C40 NbSi2 (P6222), (10-13) facet by r2SCAN → E_surf 2.3 J/m2